First-principles data

Si dangling bond (backed by three Si) with added S near the interface of SiO2 on Si0.75Ge0.25(001) strained to Si, z = 0.8 Å into Si₀.₇₅Ge₀.₂₅, with z = 0 at interface 2; HISS (remark: one site in one model; the site was built around H, so may be tight; a lower structure may be missing; the passivant also bonds to other atoms; the defect moves or rebonds away from this site; a nearby site is lower; not checked against measurements); binding energy (positive if bound) relative to a free S atom (charge 0 before and after): 3.83 eV; binding energy (positive if bound) relative to a free S atom (Fermi level at mid-gap of Si0.75Ge0.25): 3.83 eV; binding energy (positive if bound) relative to a free S atom (Fermi level at the CBM of Si0.75Ge0.25): 3.66 eV
O vacancy with added S near the interface of amorphous Al₂O₃ on β-Ga₂O₃(-201), a-Al₂O₃ side of interface 1, d = 1.1 Å; DFT (r2SCAN) (remark: one site in one model; a lower structure may be missing; includes a wider rearrangement of the stack; not checked against measurements); binding energy (positive if bound) relative to a free S atom (charge +2 before and after): 2.27 eV
V_O–S complex near the a-SiO₂/a-InGaZnO₄ interface, a-SiO₂ side of interface 1, d = 5.6 Å; HISS (remark: one site in one model; a lower state of another sort isn't counted; includes a wider rearrangement of the stack; not checked against measurements); binding energy (positive if bound) relative to a free S atom (charge +2 before and after): 1.06 eV; binding energy (positive if bound) relative to a free S atom (Fermi level at the VBM of amorphous InGaZnO4): 1.06 eV
V_O–S complex near the a-HfO₂/a-InGa₃Zn₂O₈ interface, a-HfO₂ side of interface 1, d = 0.2 Å; DFT (r2SCAN) (remark: one site in one model; includes a wider rearrangement of the stack; a lower structure may be missing; the defect moves or rebonds away from this site; not checked against measurements); binding energy (positive if bound) relative to a free S atom (Fermi level at the CBM of amorphous InGa3Zn2O8): 2.67 eV